Computed values

r2SCAN on r2SCAN+rVV10 geometries predicts that a free-standing (-111) film of 5 cation layers cut from monoclinic (P21/c) ZrO2 (with 2 × (O replaced by NH) on each face per 44 Å² cell) (remark: not checked against measurements) has an E_surf (mean of both faces, relative to the crystal and free NH3 and H2O at 0 K) of 1.88 J m⁻², a relative energy ΔE with the bulk m-phase (P21/c) and isolated NH3 and H2O at 0 K as reference states of 521.7 meV per cation and a formation energy per NH replacing one O of the pristine slab, using NH3 and producing H2O (negative if favorable) of 1.030 eV.

PBEsol on r2SCAN+rVV10 geometries predicts that a nonpolar o-phase (Pbcn) HfO2 (111) film with 3 layers of metal ions and vacuum on both sides (clean slab, indexed to a 4.9 × 5.7 × 5.2 Å bulk cell) (remark: not checked against measurements; it may have no barrier to the lower form; only metastable) has an E_surf (mean of both faces) of 1.36 J m⁻², an E − E(bulk monoclinic P21/c) of 812.6 meV per cation and an absolute vacuum-level difference between the two surfaces of 0.00 eV.

r2SCAN on r2SCAN+rVV10 geometries gives an unsupported 6-cation-layer Hf0.5Zr0.5O2 (100) slab cleaved from the monoclinic P21/c phase (alternating planes of hafnium and zirconium, uptake of 1 NH3 per 27 Å² cell on each face) (remark: not checked against measurements) an E_surf (mean of both faces, relative to the crystal and free NH3 at 0 K) of 0.95 J m⁻², an energy measured from the monoclinic (P21/c) bulk and a reservoir of free NH3 at 0 K of 270.5 meV per cation and an E_ads per NH3 on the clean slab (negative if exothermic) of -1.521 eV.